DFT results

We ran DFT-PBEsol on the band of the bend of OH bonded to Hf and Si (one mode per cell) at the reacting site before the step O-HfI3* + H → O-HfI2* + HI (earlier: HfI4 binds at O-H and loses I as HI) on Q³ α-cristobalite SiO2(101) surface (4.9 SiOH nm⁻²) (1.6 nm² supercell) (remark: such values missed their lab check in r2SCAN+rVV10) and found that its wave number (harmonic) is 1176 cm^-1.